[r2SCAN] amorphous InGaZnO₄ cooled from the melt at 3 K/ps, O atom (bonded to 2 In and 2 Ga; 2.75 Å from the defect) at interstitial H (charge -1; as H on metal; nearest metals Ga at 1.7 Å, Zn at 1.8 Å, Ga at 2.5 Å, In at 2.9 Å and In at 3.2 Å) (remark: such values missed their lab check; a learned potential made the glass; usually not the lowest form at this charge): ¹⁷O C_Q = -1.02 MHz, EFG asymmetry parameter η = 0.49